Simulation summary

tetragonal U2Fe2Sn [P4/mbm, no. 127], (100) slab, 3.6 Å film | DFT-PBEsol (remark: doubtful) | mean density of states in a window of roughly ±0.2 eV centred on EF 2.224 states/eV per atom | spin polarisation near the Fermi level 62.53 % | largest atomic spin magnetic moment 1.492 Bohr magnetons
orthorhombic MoRuAl4 [Cmmm, no. 65] | vdW-DF-cx | mean density of states in a window of roughly ±0.2 eV centred on EF 0.901 states/eV per atom
rhombohedral IrNi [R-3m, no. 166] | r2SCAN+rVV10 | mean density of states in a window of roughly ±0.2 eV centred on EF 1.331 states/eV per atom | average electron speed at the Fermi level 3.929 10⁵ m/s
orthorhombic ordered Hf0.5Zr0.5Zn2 [Immm, no. 71], (100) slab, 8.5 Å film | HISS | mean density of states in a window of roughly ±0.2 eV centred on EF 0.678 states/eV per atom
RhIn2, (10-10) film, about 13 Å thick | vdW-DF-cx | mean density of states in a window of roughly ±0.2 eV centred on EF 0.490 states/eV per atom
tetragonal MgSc4Al5 [P4/mmm, no. 123] | DFT-PBEsol | mean density of states in a window of roughly ±0.2 eV centred on EF 0.573 states/eV per atom | shear modulus (VRH average) 41.90 GPa | VRH-averaged elastic modulus E 105.8 GPa | elastic constant C11 112.1 GPa | elastic constant C12 51.85 GPa | elastic constant C13 66.40 GPa
tetragonal Nb8Sn [I4/mmm, no. 139] | r2SCAN+SOC | mean density of states in a window of roughly ±0.2 eV centred on EF 1.088 states/eV per atom
hexagonal Ti2Al [P-62m, no. 189], (10-10) slab, 4.3 Å film | DFT-r2SCAN | mean density of states in a window of roughly ±0.2 eV centred on EF 0.826 states/eV per atom
triclinic FeCo4Ni7 [P-1, no. 2], (001) slab, 18.0 Å film | r2SCAN+rVV10 | mean density of states in a window of roughly ±0.2 eV centred on EF 0.823 states/eV per atom | spin polarisation near the Fermi level -68.24 % | largest atomic spin magnetic moment 3.080 Bohr magnetons
rhombohedral Zr3TaS8 [R-3m, no. 166], sheet, 3 layers | HSE06+D3(BJ) | mean density of states in a window of roughly ±0.2 eV centred on EF 0.305 states/eV per atom
trigonal TiMoN2 [P-3m1, no. 164], (10-10) slab, 9.8 Å film | DFT (LDA) | mean density of states in a window of roughly ±0.2 eV centred on EF 0.444 states/eV per atom
BaAuSn [P63/mmc], (11-20) surface, 7.0 Å film | rev-vdW-DF2 (remark: doubtful) | mean density of states in a window of roughly ±0.2 eV centred on EF 1.080 states/eV per atom
orthorhombic TiAl2 [Pmmn, no. 59], (100) slab, 4.6 Å film | TM | mean density of states in a window of roughly ±0.2 eV centred on EF 1.126 states/eV per atom
monoclinic NbSnS2Se2 [C2/m, no. 12] | HSE06+D3(BJ) | mean density of states in a window of roughly ±0.2 eV centred on EF 0.270 states/eV per atom
orthorhombic NbW2 [Cmmm, no. 65] | DFT-HSE06 | mean density of states in a window of roughly ±0.2 eV centred on EF 0.365 states/eV per atom
rhombohedral Mg2InN [R-3m, no. 166] | r2SCAN+D3(BJ)-ATM | mean density of states in a window of roughly ±0.2 eV centred on EF 0.248 states/eV per atom
monoclinic K2NbCl2Br4 [C2/m, no. 12], (001) slab, 11.8 Å film | DFT (LDA) | mean density of states in a window of roughly ±0.2 eV centred on EF 1.091 states/eV per atom
CrP4, (001) film, about 11 Å thick, with Sb for the outermost P | DFT-r2SCAN | mean density of states in a window of roughly ±0.2 eV centred on EF 0.439 states/eV per atom
tetragonal CrRh2Co [I4/mmm, no. 139] | DFT-PBEsol (remark: doubtful) | mean density of states in a window of roughly ±0.2 eV centred on EF 1.275 states/eV per atom | average electron speed at the Fermi level 3.226 10⁵ m/s | spin polarisation near the Fermi level -24.33 % | largest atomic spin magnetic moment 1.316 Bohr magnetons
hexagonal VIrGa [P-62m, no. 189], (10-10) slab, 18.6 Å film | EV93 | mean density of states in a window of roughly ±0.2 eV centred on EF 0.733 states/eV per atom
RhPt3 [R-3m], (11-20) surface, 6.9 Å film | DFT-HSE06 | mean density of states in a window of roughly ±0.2 eV centred on EF 0.857 states/eV per atom
tetragonal Nb6VPd [I4/mmm, no. 139], (100) slab, 11.4 Å film | optB88-vdW | mean density of states in a window of roughly ±0.2 eV centred on EF 1.145 states/eV per atom
hexagonal Pd2AsTe [P-6m2, no. 187], (11-20) slab, 7.9 Å film | DFT-PBEsol | mean density of states in a window of roughly ±0.2 eV centred on EF 0.469 states/eV per atom
tetragonal VWRu [P4/nmm, no. 129] | DFT-PBEsol | mean density of states in a window of roughly ±0.2 eV centred on EF 0.714 states/eV per atom